Si(100)-(2×1), with one F on each dimer atom, one impact of a neutral 25 eV Ar atom, incident along the normal, aimed at a point 0.1 Å from the highest Si atom, on a line that passes 0.59 Å from F 1.5 Å above the top and 0.10 Å from Si at the top, slab at 0 K, depths below the host's highest atom, negative above it
functional: r2SCAN molecular dynamics
remark: one trajectory, not a mean
potential energy change ΔV at 289 fs along the trajectory: 10.07 eV
potential energy change ΔV at 415 fs along the trajectory: 9.85 eV

the reaction Ni(CO)4(g) + 2 SiH3CH3(g) → NiSi2(s) + 4 CO(g) + 2 H2(g) + 2 CH4(g)
functional: optB88-vdW//rev-vdW-DF2
remark: this method missed its lab check, putting depositions too far uphill
reaction energy without zero-point or thermal corrections: 1.16 eV
ΔG_rxn (200 °C, each gas at 1 bar): -1.85 eV
ΔG_rxn (300 °C, each gas at 1 bar): -2.43 eV
ΔG_rxn (400 °C, each gas at 1 bar): -3.02 eV

InGaZnO4 with an amorphous structure, O atom (neighbours Ga at 1.87 Å (which has 4 O), Zn at 1.90 Å (3 O), Zn at 1.99 Å (4 O), In at 2.36 Å (5 O); 2.94 Å from the defect) at an O vacancy (charge +2; the missing O was bonded to 1 Ga and 2 Zn; nearest metals Zn at 2.6 Å, Zn at 2.8 Å, Zn at 2.9 Å, Ga at 2.9 Å and Ga at 3.5 Å)
functional: HSE06 ΔSCF on r2SCAN geometries
remark: not checked against measurements; a learned potential made the glass; without the cell's charged background, about 0.2 eV higher per unit of positive charge
O 1s core-level binding energy shift relative to the O average in the defect-free film: 0.87 eV

amorphous indium gallium zinc oxide with an atomic ratio of In:Ga:Zn = 1:3:2, Ga atom (bonded to 4 O; 2.94 Å from the defect) at interstitial H (charge +1; as a hydroxyl; nearest metals Ga at 2.4 Å, Zn at 2.5 Å, Ga at 2.9 Å, In at 3.0 Å and In at 3.0 Å)
functional: DFT (r2SCAN)
remark: such values missed their lab check; a learned potential made the glass
⁷¹Ga quadrupolar coupling constant C_Q: -15.0 MHz
EFG asymmetry parameter η: 0.23

gaseous TeH⁺, triplet, cation of: tellurium monohydride
functional: PBE0-D3(BJ)//ωB97X-D3(BJ)
remark: the singlet is spin-contaminated, so the true gap is probably about twice this
ΔE_elec(singlet − triplet): 0.39 eV

pristine iridium (111) substrate, C atom (bonded to H and 2 C, and to 2 Ir of the surface; C-C 1.45 to 1.48 Å, C-surface Ir 2.14 to 2.34 Å) of intact adsorbed CoCp2, θ = 0.98 nm⁻²
functional: r2SCAN on r2SCAN+rVV10 geometries
remark: partly dissociated, with a bond stretched by over 18%
Bader atomic charge q(C) in the electronic ground state: -0.24 e
q_Bader(C) with the core hole (hole charge included): -1.13 e
ΔN_Bader of the adsorbate (core-hole state minus ground state, overestimates charge transfer): 0.93

substitutional Ge on one Al site 1.1 Å below the Al-terminated Al3Ti(110) surface
functional: rev-vdW-DF2
Ge height above the topmost atoms of the clean surface: -0.98 angstrom
Ge off-centering distance: 0.13 angstrom
shortest Ge–Ti distance: 2.65 angstrom
shortest Ge–Al distance: 2.78 angstrom
Bader charge of the germanium atom: -1.17 e
maximum atomic displacement d_max in the host: 0.08 angstrom

gaseous tetrakis(trifluorophosphine)nickel (Ni(PF3)4), P atom (bonded to 3 F and Ni; one of 4 alike), single molecule in vacuum
functional: PBEsol ΔSCF on r2SCAN+rVV10 geometries
remark: its lab check passed, but lacked some of these elements
P 2p3/2 core-electron binding energy (CEBE) relative to vacuum after calibration to a single measured line: 140.87 eV
P 2p3/2 core-level shift with respect to P bound to 3 H atoms in gaseous PH3: 3.83 eV

cubic strontium titanate (space group Pm-3m), Pb dopant on a Sr site (Pb_Sr)
functional: DD-RSH-CAM
shortest Pb–O bond length, q = 0: 2.65 angstrom
Pb off-site displacement, q = 0: 0.05 angstrom

SiH2Cl2 on hydroxylated rutile SnO2(110) (4.7 terminal OH, 4.7 bridging OH per nm²), associative (non-dissociative) adsorption at 0.78 nm⁻²
functional: RPBE-D3//r2SCAN+rVV10
remark: not checked against measurements; depends on the slab's thickness
Ead (negative values indicate attraction to the surface): -0.38 eV

the reaction CH2NHC* → CH2NC* + H* on Ni-terminated δ-Ni2Si(100) (axes b < a < c)
functional: harmonic transition-state theory on RPBE//rev-vdW-DF2
log10 k_fwd (s⁻¹) at 200 °C: 6.8
log10 k_fwd (s⁻¹) at 300 °C: 8.0
log10 k_fwd (s⁻¹) at 400 °C: 8.9
log10 kb (s⁻¹ per site, unit coverages) at 300 °C: 0.7

TaO(OH)3(H2O)2(aq) + H⁺ + H2PO2⁻ = Ta(H2PO2)(OH)4(H2O)(aq) + H2O, ligand, in any protonation state: hypophosphite
functional: r2SCAN-D4/SMD//B3LYP-D4 with 12 explicit outer waters
remark: not checked against measurements, and ωB97M-V/SMD's mean absolute error on binding constants is 1.8 log units
common logarithm of the reaction equilibrium constant at 25 °C: 5.4